[RPBE//rev-vdW-DF2] Al(EtCp)Cl2 adsorbed on Al/Ru-terminated RuAl(110) (remark: the same calculation in rev-vdW-DF2 missed its lab check on binding energies; an adsorbate's ring lies on the surface, and has nearly left its metal): adsorption free energy in the harmonic approximation at 200 °C and 10 Pa = 0.32 eV, adsorption free energy in the harmonic approximation at 300 °C and 10 Pa = 0.63 eV, adsorption free energy in the harmonic approximation at 400 °C and 10 Pa = 0.94 eV